Sn-doped rutile TiO<sub>2</sub> (2 Sn replacing Ti in 8 formula units), one quasi-random cell, stress-free by DFT-PBEsol (remark: not checked against measurements) => energy with respect to 0.75 rutile TiO<sub>2</sub> + 0.25 rutile SnO<sub>2</sub> 72.9 meV per formula unit
a (100) superlattice of rutile TiO2 and SnO2, 3 and 1 cation planes in turn, stress-free by DFT-PBEsol (remark: not checked against measurements) => energy with respect to 0.75 rutile TiO<sub>2</sub> + 0.25 rutile SnO<sub>2</sub> 49.1 meV per formula unit